- 2H-WS2 [P63/mmc], Nb on W's site next to interstitial H, 2H polytype, at the measured lattice, charge 0, C2v symmetry: DFT (PBEsol) mean separation of the defect's hydrogen atom from 2 neighbouring tungsten atoms 1.839 Å